Calculated properties

[TASK] IrGa4Al (I4/mcm), Ag substituting for Ir, 25% Ag (remark: doubtful: the k-mesh, or the interpolation on it, may be too coarse): density of states within about 0.4 eV of the Fermi level = 0.304 states/eV per atom